First-principles data

Ge3N4 in P31c was studied in MS2 (remark: doubtful: it includes the strain energy of another functional's geometry), where its formation energy equals -0.08 eV per atom. Experimentally, Ge3N4 (phase not stated) has a formation enthalpy of -61.9 kJ/mol (298 K).
Within PBE, ZnNiO$_2$ in P1 is found to have a formation energy of -0.90 eV per atom.
MnMg$_2$Se$_3$ in C2/m was studied in LDA (remark: doubtful: it includes the strain energy of another functional's geometry), where its formation energy equals -0.90 eV per atom.
Within PET-OMat-S (machine-learned potential), Co$_2$SrP$_2$ in I4/mmm is found to have a formation energy of -0.85 eV per atom.